At the HSE06 on r2SCAN geometries level, an O atom (bonded to 3 Ga; 3.42 Å from the defect) at interstitial H (charge -1; as a hydroxyl; nearest metals Ga at 2.3 Å, Ga at 2.5 Å, Ga at 2.6 Å, Ga at 2.7 Å and Ga at 2.9 Å) in a-InGaO (In:Ga = 1:5) (remark: such values missed their lab check; a learned potential made the glass; metals trap two of the electrons, and in HSE06 such forms are almost never as stable as charge +1; includes a lasting rearrangement of the glass) shows a ¹⁷O quadrupole coupling C_Q (eQV_zz/h) of 6.12 MHz.